Simulation summary

| crystal | symmetry | case | method | result | experiment |
|---|---|---|---|---|---|
| 4H-zinc(II) selenide | - | (10-10) face, 3.4 Å thick | GGA-PBEsol | conduction band minimum below the vacuum level 3.65 eV | ZnSe (F-43m): electron affinity 4.09 eV (300 K) |
| Zn2GeSiN4 | Pc | neutral Si-on-Ge antisite, 32-atom cell, from the pure elements | GGA-PBEsol | formation enthalpy -2.29 eV | - |
| Ni3O4 | Fd-3m | - | GGA-PBEsol | D(E) averaged from about 0.4 eV below to about 0.4 eV above EF 0.631 states/eV per atom | - |
| lutetia | - | film with its surfaces parallel to the (0001) planes, thickness of about 12 Å, with substitution of the outermost O by Se | LDA | calculated smallest direct gap 1.240 eV | - |